Simulation summary

Within SCAN, a neutral Ga-on-Sb antisite (next to 3 Al and 1 Ga) in GaAl2Sb3 [P2] (24-atom cell) is found to have a computed widest gap near the Fermi level of 0.398 eV and a computed gap between filled and empty levels of 0.000 eV. ordered In₀.₇₅Al₀.₂₅P₀.₅As₀.₅ [Amm2] was studied in HSE06, where its computed widest gap near the Fermi level equals 1.299 eV and its computed gap between filled and empty levels equals 1.299 eV. Te substituting for Br (site 1 of 2) in Cs4HBr3 [Cmmm] (16.7% Te) was studied in DD-RSH-CAM (remark: doubtful), where its computed widest gap near the Fermi level equals 3.013 eV. Ag₂HgGeS₂Se₂ [C2] was studied in HISS, where its computed widest gap near the Fermi level equals 1.334 eV and its computed gap between filled and empty levels equals 1.334 eV. Within HSE06+D3(BJ), HfSn₃S₃Se₅ [P3m1] is found to have a computed widest gap near the Fermi level of 1.065 eV and a computed gap between filled and empty levels of 1.065 eV. Within r2SCAN, Sb substituting for Te (next to 2 Cd and 2 Zn) in CdZn3Te4 [P-4m2] (1 in 16) is found to have a computed widest gap near the Fermi level of 1.285 eV and a computed gap between filled and empty levels of 0.000 eV. Indium substituting for zinc (site 2 of 2) in BeHgZn₂Te₄ [I4̄] (1 in 10) was studied in WC, where its computed widest gap near the Fermi level equals 0.843 eV and its computed gap between filled and empty levels equals 0.000 eV. ZnTe (zinc telluride) was studied in r2SCAN, where its computed widest gap near the Fermi level equals 1.790 eV and its computed gap between filled and empty levels equals 1.790 eV. Experimentally, it has a band gap of 2.26 eV (bulk). A neutral P vacancy in Cs2MgCdP2 [P-4m2] (24-atom cell) was studied in HSE06 (remark: doubtful: the run may have ended in a false, metastable or unconverged electronic or spin state), where its computed widest gap near the Fermi level equals 0.824 eV, its net spin moment of the cell equals 0.000 μB and its largest spin moment on one atom equals 0.000 μB. Within HSE06, scandium substituting for lanthanum in Ba₂LaFeO₆ [Fm3̄m] (1 in 4) is found to have a computed widest gap near the Fermi level of 1.210 eV, a computed gap between filled and empty levels of 1.210 eV, a net spin moment of the cell of 12 μB and a largest spin moment on one atom of 2.907 μB. Be substituting for Mg in wurtzite MgTe [P63mc] (6.25% Be) was studied in HSE06, where its computed widest gap near the Fermi level equals 3.300 eV and its computed gap between filled and empty levels equals 3.300 eV. Experimentally, undoped MgTe (β, wurtzite, P63mc) has a band gap of 3.49 eV (direct). Fluorine substituting for chlorine in ordered ZrBr₁.₅Cl₁.₅ [P6̄2m] (1 in 9) was studied in HSE06+D3(BJ), where its computed widest gap near the Fermi level equals 1.802 eV and its computed gap between filled and empty levels equals 1.033 eV.